At the r2SCAN level, Si substituting for Ru at the Σ3 (111)[1-10] symmetric tilt grain boundary in CsCl-type RuAl (substituting for Ru 2.6 Å from the boundary plane, one solute atom per 0.62 nm²) (remark: not checked against measurements) shows a ΔE_seg from a substitutional site in bulk RuAl (negative = attractive) of 0.18 eV.

According to r2SCAN, Cl on the Al site at the coincidence interface between RuAl(110) and N-terminated TiN(111) (1.64 nm² of interface per solute atom, surface cell ratio 13:21, relative rotation 11.3°, residual TiN strain 1.7% / -1.2%) (remark: not checked against measurements; an idealized interface, with no sites tried inside the TiN) has an E_seg at the most stable segregation site, relative to a substitutional site in bulk RuAl (negative if bound) of -1.31 eV.